amorphous InGaZnO4 (cooled at 270 K/ps), O atom (bonded to 3 In; 2.93 Å from the defect) at an O vacancy holding two H (charge +2; as one H on metal and a hydroxyl; the missing O was bonded to 1 In, 1 Ga and 2 Zn; nearest metals Ga at 1.8 Å, In at 2.1 Å, Zn at 2.4 Å, Zn at 2.5 Å and In at 3.5 Å) by HSE06 on r2SCAN geometries (remark: such values missed their lab check; a learned potential made the glass) => C_Q (e²qQ/h) of ¹⁷O 5.03 MHz